Calculated properties

Q: What does HSE06 at r2SCAN's lattice give for C on Si's site next to interstitial Li in alpha-quartz SiO2 [P3221] (charge +1, C2 symmetry, local vibrational mode: the highest of 3, in a phonon gap) (remark: its lab check passed, but had no case like this)?
A: The harmonic wavenumber is 1033 cm-1.

Task: estimate the DFT-PBEsol result for the band of the symmetric Hf-Cl stretch of Cl bonded to Hf (one mode per cell) at the reacting site after the step Si-H* + HfCl4 → Si-HfCl3* + HCl on (2×1)-reconstructed Si(100) surface with each dimer atom capped by a single H (cell area 1.2 nm²) (remark: the product may have lower forms).
Answer: harmonic wavenumber 374 cm-1